Calculated properties

compound & space group & case & method & result \\
\hline
CrVO4-type InPO4 & Cmcm & - & r2SCAN & net magnetic moment μ 0.0 μ_B/atom \\
SnO & P213 & - & r2SCAN & net magnetic moment μ 0.0 μ_B/atom \\
3R-CuLaO₂ & - & temperature: 300, grain: 50 & Boltzmann equation in the hybrid HSE06 & direction-averaged lattice thermal conductivity κ_lat at 300 K from the HSE06 phonon BTE 18.05 W/(m K); HSE06-BTE phonon thermal conductivity at 300 K, minimised over all directions 14.41 W/(m K); HSE06 Boltzmann-transport lattice thermal conductivity anisotropy (highest/lowest direction) at 300 K 1.76; mode-averaged relative phonon linewidth ⟨Γ/ω⟩ (HSE06 + BTE, 300 K) 2.61 %; coherence fraction κC/κL at 300 K (HSE06, BTE) 0.89 %; direction-averaged κL for 50 nm grains at 300 K from the HSE06 phonon BTE 5.71 W/(m K) \\
intermetallic NbAl₅ & #190 & - & PBEsol with the coupling to phonons & Sommerfeld coefficient 19.38 mJ/(mol K²) \\
Ti₆SiN₄ & #63 & - & r2SCAN & D_calc 5.05 g/cm3; formation energy with respect to competing phases 35 meV/atom; E_coh 6.33 eV atom⁻¹; total density of states (TDOS) at EF 0.54 per eV per atom \\
CuCsGeSe₃ & #70 & - & HSE06 & calculated smallest direct band-gap energy Eg,dir 1.90 eV; D_calc 3.82 g/cm3; formation energy with respect to competing phases 51 meV/atom \\
K₃Cu₂MgF₉ (potassium copper magnesium fluoride) & #63 & - & r2SCAN & formation energy from the elements -2.8 eV atom⁻¹ \\
Ta₂Ni₁₂Mg₇Li₆O₂₇ & #164 & - & r2SCAN+U & D_calc 5.73 g/cm3; formation energy with respect to competing phases 30 meV/atom \\
Ni₂La₅B₂N₅ & #139 & - & r2SCAN & shear elastic modulus 73 GPa; E-modulus 189 GPa \\
Cs3Cu2NbTe4I2 & I-42m & - & HSE06 & calculated smallest direct band-gap energy Eg,dir 2.40 eV; calculated Eg (with SOC) 2.23 eV \\
LaY₂C₄ (lanthanum yttrium carbide) & #12 & (0 0 1) face & r2SCAN+rVV10 & work function Φ 3.8 eV \\
NaMgAs (sodium magnesium arsenide) & #129 & temperature: 900, bands: hse06, carriers: holes, doping: 19 & strained cells' stresses (r2SCAN+rVV10) & longitudinal modulus CL as entered in AMSET 69 GPa \\